DFT results

rhombohedral ordered In0.75Ga0.25P0.75Sb0.25 (R3m, rhombohedral) by HSE06 (remark: without LO-TO splitting) → highest optical phonon frequency at Γ 357 cm⁻¹
Rh4As4SO3 (Cm) by MACE-MPA-0 (machine-learned potential) (remark: without LO-TO splitting) → highest optical phonon frequency at Γ 467 cm⁻¹
LaYSn2 (P4/mmm) by HISS (remark: without LO-TO splitting) → highest optical phonon frequency at Γ 146 cm⁻¹
rhombohedral Sc2ZnGeO6 (R3, rhombohedral) by HSE06 (remark: without LO-TO splitting) → highest optical phonon frequency at Γ 682 cm⁻¹
tetragonal Pt2Si (I4/mmm, tetragonal), ε = +2% along [001], all other strain components zero by r2SCAN (remark: without LO-TO splitting) → highest optical phonon frequency at Γ 317 cm⁻¹
chalcopyrite ZnSnP2, under uniaxial strain of -0.8% in the [001] direction by PET-OMat-S (machine-learned potential) (remark: without LO-TO splitting) → highest optical phonon frequency at Γ 344 cm⁻¹
tetragonal Sc3Ni2Hg (P4/mmm, tetragonal) by r2SCAN (remark: without LO-TO splitting) → highest optical phonon frequency at Γ 252 cm⁻¹
downeyite (SeO2), shear strain of +1.5% between the [110] and [001] directions by rVV10 (remark: without LO-TO splitting) → highest optical phonon frequency at Γ 867 cm⁻¹